| compound | symmetry | case | method | electron work function [eV] |
|---|---|---|---|---|
| MgLaAg2 | P63/mmc | (10-10) surface, 8.3 Å film | r²SCAN | 3.1 |